formula	space group	system	functional	remark	effective mass of electrons [mₑ]
Na2TeO3	Pma2	[100] axis strained uniaxially by +1.5%	GGA-PBE	-	1.01
TiHf2S6	C2/m	+2% (001) biaxial strain, out-of-plane dimension fixed	PBE+D3(BJ)	doubtful	0.77
ordered Ge0.2Si0.8	C2/m	[010] axis strained uniaxially by +1%	GFN1-xTB (tight binding)	-	0.37
AlInCdO4	Imma	(001) in-plane biaxial strain of +1.5%	GGA-PBE	-	0.21
Sn2CdMgO6	R3	(0001) in-plane biaxial strain of +2%	DFT-LDA	-	0.21
Pt2SnZrS8	C2/m	-	GGA-PBE	-	0.39
NbKO3	P4mm	-	WC	-	0.38
CsAgF2	P4/mmm	-	GGA-PBE	-	0.46